Calculated properties

| compound | symmetry | method | mean electron effective mass [m_e] |
|---|---|---|---|
| C18H15Br2NO2 | Pc | r2SCAN+rVV10 | 9.00 |
| Bi2(SeO3)3 | P21/c | r²SCAN | 1.80 |
| Rb2KSnF8 | P2/m | r²SCAN | 11.00 |
| RbK2YF6 | P21/c | r²SCAN | 0.59 |
| YNbO2(SeO3)2 | Cmce | r²SCAN | 2.60 |
| KAlTi2O6 | C2/c | r²SCAN | 5.80 |
| PtVS4 | P1 | r2SCAN+rVV10 | 1.30 |
| Cu2FeSiSe4 | I-42m | r²SCAN | 4.10 |